Al3CuNb2 [R-3m, no. 166] by PBEsol => bulk modulus 161 GPa
caesium hexafluoroplatinate(IV) [P-3m1, no. 164], sheared by +1.5% between the [1-100] and [11-20] axes by r2SCAN => calculated smallest direct gap 3.146 eV
Sn4CoRuCa2 [Amm2, no. 38], biaxially strained by +0.5% in the (001) plane by r2SCAN => volume 21.8 Å³ per atom
manganese ditelluride [R-3m, no. 166] by rev-vdW-DF2 => density 6.787 g/cm³, mean distance to the nearest neighbour 2.664 Å, lattice constant a 3.766 Å, lattice constant c 37.07 Å, mean distance from the Te site to its 3 nearest neighbours 2.666 Å; vs experimental value: MnTe2 (Pa-3): density = 6.15 g/cm³ (from lattice constant)
Cr2TiS6 [C2/m, no. 12], uniaxially strained by +0.75% along [010] by rVV10 => lattice constant a 12.40 Å, lattice constant b 3.423 Å, lattice constant c 8.058 Å, density 3.471 g/cm³, mean distance to the nearest neighbour 2.373 Å, shortest distance from S to its first shell of neighbours 2.359 Å
GeSbTe3 [R3m, no. 160], biaxially strained by +4.5% in the (0001) plane by vdW-DF2 => density of states within about 0.2 eV of the Fermi level 0.763 states/eV per atom
AgBa2LiP2 [P-6m2, no. 187] by PBEsol (remark: doubtful) => mean electronic relative permittivity 11.08, long-wavelength refractive index (mean over directions) 3.329
Ru2CeCP [Cmcm, no. 63] by r2SCAN => density of states within about 0.2 eV of the Fermi level 1.083 states/eV per atom